First-principles data

r2SCAN+rVV10 run on amorphous ZnInMgOx (Zn:In:Mg = 70:20:10) (remark: a learned potential made the glass) finished: dens. = 5.665 g cm⁻³, Young's modulus = 97.0 GPa, average cation coordination number = 4.38, bond length (mean) = 2.023 angstrom, formation energy = -1.70 eV atom⁻¹
r2SCAN with HSE06's shift run on amorphous Ge–Te–Se (20 at.% Ge, 39 at.% Te and 41 at.% Se) (remark: a learned potential made the glass) finished: real part of the refractive index at 1550 nm = 3.303
r2SCAN meta-GGA run on amorphous Ge–Te (33 at.% Ge and 67 at.% Te) (remark: a learned potential made the glass) finished: static dielectric constant = 27.5
HSE06 hybrid DFT run on amorphous Si20Ge13.5S66.5 (remark: a learned potential made the glass) finished: theoretical band gap E_g excluding band-tail states = 3.32 eV
r2SCAN+rVV10 run on amorphous SbSeS (atomic ratio Sb:Se:S = 40:10:50) (remark: a learned potential made the glass) finished: dens. = 4.228 g cm⁻³, Young's modulus = 17.1 GPa, average atomic coordination = 2.51, bond length (mean) = 2.520 angstrom, formation energy = -0.215 eV atom⁻¹
r2SCAN with HSE06's shift run on amorphous Si50Li30B20 oxide (remark: a learned potential made the glass) finished: theoretical Tauc gap energy E_T = 7.11 eV, real part of the refractive index at 633 nm = 1.522
r2SCAN meta-GGA run on amorphous Hf55Ti45 oxide (remark: a learned potential made the glass) finished: static dielectric constant = 23.2
r2SCAN with HSE06's shift run on amorphous TaLaHfOx (Ta:La:Hf = 50:44:6) (remark: a learned potential made the glass) finished: theoretical Tauc gap energy E_T = 5.02 eV, real part of the refractive index at 633 nm = 2.063
r2SCAN with HSE06's shift run on amorphous SiTiLaSrOx (Si:Ti:La:Sr = 50:25:16:9) (remark: a learned potential made the glass) finished: theoretical Tauc gap energy E_T = 4.46 eV, real part of the refractive index at 633 nm = 1.807
r2SCAN meta-GGA run on amorphous Zn72W15Ge13 oxide (remark: a learned potential made the glass) finished: static dielectric constant = 13.0
r2SCAN+rVV10 run on amorphous Ga–Te (19 at.% Ga and 81 at.% Te) (remark: a learned potential made the glass) finished: dens. = 5.483 g cm⁻³, Young's modulus = 20.5 GPa, average atomic coordination = 2.70, bond length (mean) = 2.730 angstrom, formation energy = -0.0781 eV atom⁻¹
r2SCAN meta-GGA run on amorphous Al-Si-Y-O-N (cation ratio Al:Si:Y = 40:30:30, N/(N+O) = 0.23) (remark: a learned potential made the glass) finished: static dielectric constant = 10.4
r2SCAN with HSE06's shift run on amorphous As50Se50 (remark: a learned potential made the glass; this method failed a lab check: Tauc gap, between like materials) finished: theoretical Tauc gap energy E_T = 1.29 eV
r2SCAN meta-GGA run on amorphous TiSiTaOx (Ti:Si:Ta = 62:24:14) (remark: a learned potential made the glass) finished: static dielectric constant = 16.7
r2SCAN+rVV10 run on amorphous Ge24Te44S32 (remark: a learned potential made the glass) finished: dens. = 4.391 g cm⁻³, Young's modulus = 19.2 GPa, average atomic coordination = 2.54, bond length (mean) = 2.473 angstrom, formation energy = -0.0959 eV atom⁻¹
r2SCAN with HSE06's shift run on amorphous HfLuZrOx (Hf:Lu:Zr = 71:18:11) (remark: a learned potential made the glass) finished: theoretical Tauc gap energy E_T = 5.33 eV, real part of the refractive index at 633 nm = 2.089
r2SCAN with HSE06's shift run on amorphous Ti54Bi40Ba6 oxide (remark: a learned potential made the glass) finished: theoretical Tauc gap energy E_T = 3.68 eV, real part of the refractive index at 633 nm = 2.387
r2SCAN with HSE06's shift run on amorphous SiKPOx (Si:K:P = 50:25:25) (remark: a learned potential made the glass) finished: theoretical Tauc gap energy E_T = 6.74 eV, real part of the refractive index at 633 nm = 1.464
r2SCAN meta-GGA run on amorphous W63Ir37 (remark: a learned potential made the glass) finished: dens. = 19.63 g cm⁻³, average atomic coordination = 12.3, bond length (mean) = 2.818 angstrom, formation energy = 0.114 eV atom⁻¹
r2SCAN+rVV10 run on amorphous B0.537C0.305N0.158:H (5 at.% H, density 2.817 g/cm³) (remark: a learned potential made the glass) finished: Young's modulus = 450 GPa, average atomic coordination = 4.18, bond length (mean) = 1.608 angstrom, formation energy = 0.00236 eV atom⁻¹, hydrostatic pressure P = 15 GPa
r2SCAN meta-GGA run on amorphous Co–P (87 at.% Co and 13 at.% P) (remark: a learned potential made the glass) finished: dens. = 8.405 g cm⁻³, average atomic coordination = 12.2, bond length (mean) = 2.489 angstrom, formation energy = -0.0192 eV atom⁻¹
r2SCAN meta-GGA run on amorphous Fe72Co18Hf10 (remark: a learned potential made the glass) finished: dens. = 8.962 g cm⁻³, average atomic coordination = 12.7, bond length (mean) = 2.639 angstrom, formation energy = 0.0266 eV atom⁻¹
r2SCAN meta-GGA run on amorphous Zn63W20Ge17 oxide (remark: a learned potential made the glass) finished: static dielectric constant = 11.6
r2SCAN meta-GGA run on amorphous Si48As22Se30 (remark: a learned potential made the glass) finished: static dielectric constant = 10.2